DFT results

When Fe substituting for Mn in B2 MnPd in Pm-3m (1 in 16) is calculated with MS-B86bl, the density of states within about 0.4 eV of the Fermi energy is 0.552 states/eV per atom, the near-E_F spin polarization is 8.57 % and the highest spin magnetic moment among all atomic sites is 4.148 μB. When Ni₄ZnAl₃ in P4/mmm is calculated with DFT-LDA, the density of states within about 0.4 eV of the Fermi energy is 0.468 states/eV per atom.